DFT results

Within r2SCAN, Ar at the [1-210](10-11) STGB in hcp Ru (tilt axis [1-210], boundary plane (10-11)) (solute coverage of one atom per 0.66 nm²) (remark: not checked against measurements) is found to have a solute segregation energy at the fracture surface, lowest-energy site of both surfaces, relative to a substitutional site in bulk Ru (negative means attraction to the surface) of -9.07 eV.